| formula | symmetry | case | method | remark | result |
|---|---|---|---|---|---|
| orthorhombic Al3BN3Sb | Amm2 | - | DFT (PBEsol) | - | calculated electronic band gap 0.00 eV |
| CaYSeS | P4mm | - | r2SCAN meta-GGA | - | formation energy per atom -2.25 eV atom⁻¹ |
| rhombohedral PtCo2Ni2Si10 | R3m | pressurized to 3 GPa | r²SCAN+rVV10 | - | calculated electronic band gap 0.00 eV |
| cubic SrCu3Ge4O12 | Im-3 | +1% biaxial strain parallel to (001) | PET-OMat-S (machine-learned potential) | - | elastic strain energy 2.366 meV atom⁻¹; half-trace of the in-plane stress tensor (compression negative) 3.714 GPa |
| tetragonal Cr2NiPt5 | I4/mmm | - | DFT (PBEsol) | - | formation energy per atom -0.20 eV atom⁻¹ |
| BaAuSn | P-6m2 | - | SG4 | - | V/N 29.0 Å^3/atom |
| LiZrPdIn | P-43m | - | mBEEF | - | formation energy per atom -0.60 eV atom⁻¹ |
| CrSn2O6 | P42/mnm | -2.4% uniaxial strain along [110] | WC | - | net magnetic moment μ 0.22 μ_B/atom |
| half-Heusler TiPtGe | F-43m | uniaxially strained by -0.75% along [110] | PET-MAD-S 1.6 (machine-learned potential) | - | V/N 17.5 Å^3/atom |
| tetragonal PuRh2Si2 | I4/mmm | +1% biaxial strain parallel to (100) | rVV10 | not the ground state | calculated electronic band gap 0.00 eV |
| orthorhombic Mn2Mo2Cr3Ru | Pmmm | - | DFT (PBEsol) | doubtful | V/N 12.7 Å^3/atom |
| orthorhombic TaFeNi2 | Amm2 | - | PET-OMat-S (machine-learned potential) | - | V/N 12.3 Å^3/atom |
| monoclinic manganese sulfate | C2/c | - | HSE06 hybrid DFT | not the ground state | net magnetic moment μ 0.83 μ_B/atom |
| triclinic Ba2SrCaS4 | P-1 | - | HSE06 hybrid DFT | - | formation energy per atom -2.25 eV atom⁻¹ |
| trigonal Pb3ZnS2Se2 | P3m1 | - | MACE-MPA-0 (machine-learned potential) | without LO-TO splitting | highest phonon wavenumber at q = 0 (without LO–TO splitting) 242 cm-1 |
| monoclinic sodium bismuth titanate | C2/c | - | DFT (PBEsol) | - | transverse elastic wave velocity in the polycrystal 2.196 km/s; Debye characteristic temperature from elastic data 294.6 K |